Calculated properties

When a neutral As-on-Cd antisite (As_Cd) in Cs2SrCdAs2 [P-4m2] (48-atom supercell, elemental reference states) is calculated with PBEsol, the formation energy E_f is 1.12 eV.
We ran LDA on a neutral missing vanadium atom (Va_V) in VTe2H [R3m] (28-atom supercell, elemental reference states) (remark: doubtful: it includes the strain energy of another functional's geometry) and found that its formation energy E_f is 3.83 eV.
When a neutral vanadium-on-Sb antisite in Ti6VSb2 [P-62m] (27-atom supercell, elemental reference states) is calculated with SCAN+rVV10 (remark: doubtful: it includes the strain energy of another functional's geometry), the formation energy E_f is 2.71 eV.
When a neutral N interstitial in Pt3Se4 [R-3m] (28-atom cell, Se-rich) is calculated with r2SCAN+rVV10, the formation energy E_f is 3.32 eV.
We ran LDA on a neutral missing Tl atom (v_Tl) (next to 4 Br, 2 I and 1 Tl) in ordered TlBr0.6I0.4 [C2/m] (30-atom supercell, elemental reference states) (remark: doubtful: it includes the strain energy of another functional's geometry) and found that its formation energy E_f is 1.78 eV.
When a neutral Sc vacancy (site 2 of 2) in Sc2In3N5 [R3m] (30-atom cell, from the pure elements) is calculated with LDA (remark: doubtful: it includes the strain energy of another functional's geometry), the formation energy E_f is 10.57 eV.
When a neutral missing Zr atom (v_Zr) in HfZr2 [P6/mmm] (36-atom supercell, Zr-rich conditions) is calculated with r2SCAN, the formation energy E_f is 2.17 eV.
When a neutral Co-on-Pd antisite (Co_Pd) in CoPdO3 [R-3] (40-atom supercell, elemental reference states) is calculated with r2SCAN+rVV10 (remark: doubtful: the cells may be in different spin or electronic states, so their differences needn't come from the stated change), the formation energy E_f is -2.98 eV.
We ran MS0 on a neutral missing Te atom (v_Te) (next to 6 Te) in SbTe5 [P2/m] (48-atom supercell, Sb-rich conditions) (remark: doubtful: it includes the strain energy of another functional's geometry) and found that its formation energy E_f is 0.91 eV.
When a neutral Ru-on-W antisite (Ru_W) in WRuO4 [Cmmm] (24-atom supercell, elemental reference states) is calculated with PBEsol, the formation energy E_f is 2.57 eV.
When a neutral missing Cu atom (v_Cu) (site 3 of 4) in RhPd2Cu9 [P4/mmm] (48-atom supercell, elemental reference states) is calculated with r2SCAN+SOC (remark: doubtful: it includes the strain energy of another functional's geometry), the formation energy E_f is 1.20 eV.
We ran r2SCAN on a neutral missing Y atom (v_Y) in Y2Pt4Al3Ge [P-4m2] (30-atom supercell, elemental reference states) and found that its formation energy E_f is 4.17 eV.
When a neutral missing Si atom (v_Si) (site 5 of 9) in ordered Sn0.25Si0.75 [P3m1] (48-atom supercell, Si-rich conditions) is calculated with r2SCAN, the formation energy E_f is 1.50 eV.
When a neutral O interstitial defect (O_i) in Mo5RuAgAl [Pmm2] (32-atom supercell, elemental reference states) is calculated with LDA (remark: doubtful: it includes the strain energy of another functional's geometry), the formation energy E_f is -2.17 eV.
When a neutral missing Sc atom (v_Sc) in ScAgSe2 [P-42_1m] (32-atom supercell, elemental reference states) is calculated with AM05 (remark: doubtful: it includes the strain energy of another functional's geometry), the formation energy E_f is 5.50 eV.
When a neutral B interstitial defect (B_i) in TaCuGe2 [P4/nmm] (32-atom supercell, elemental reference states) is calculated with LDA (remark: doubtful: it includes the strain energy of another functional's geometry), the formation energy E_f is 2.10 eV.
We ran MACE-MPA-0 (machine-learned potential) on a neutral missing Cl atom (v_Cl) (next to 1 Mg and 2 Mn) in MgMn2Cl6 [C2/m] (36-atom supercell, elemental reference states) (remark: not the ground state; doubtful: it includes the strain energy of another functional's geometry) and found that its formation energy E_f is 2.68 eV.
We ran r2SCAN on a neutral Pt-on-Ag antisite (Pt_Ag) (site 3 of 7) in Pt5Ag7 [Pm] (36-atom supercell, Pt-rich conditions) and found that its formation energy E_f is 0.10 eV.
When a neutral Ba vacancy in Ba4SrAu2O8 [I4/mmm] (60-atom cell, from the pure elements) is calculated with HSE06 (remark: doubtful: it includes the strain energy of another functional's geometry), the formation energy E_f is 6.44 eV.
When a neutral missing W atom (v_W) in Ti5WRu4 [P4/mmm] (40-atom supercell, elemental reference states) is calculated with HSE06 (remark: doubtful: it includes the strain energy of another functional's geometry), the formation energy E_f is 2.14 eV.
When a neutral S-on-Se antisite (site 7 of 7) in Zn8SSe7 [R3m] (48-atom cell, from the pure elements) is calculated with r2SCAN, the formation energy E_f is -0.26 eV.
When a neutral missing Sc atom (v_Sc) (13-fold site) in Sc8AgGa2 [C2/m] (33-atom supercell, elemental reference states) is calculated with PBEsol (remark: doubtful: a label or description may not fit the structure that was computed), the formation energy E_f is 0.84 eV.
We ran r2SCAN+D3(BJ) on a neutral N vacancy (next to 3 In and 1 Sc) in ScIn3GaN5 [R3m] (30-atom cell, from the pure elements) (remark: doubtful: it includes the strain energy of another functional's geometry) and found that its formation energy E_f is 2.16 eV.
We ran HSE06 on a neutral Fe vacancy in Sc2FePt [Fm-3m] (32-atom cell, from the pure elements) (remark: doubtful: it includes the strain energy of another functional's geometry) and found that its formation energy E_f is -2.23 eV.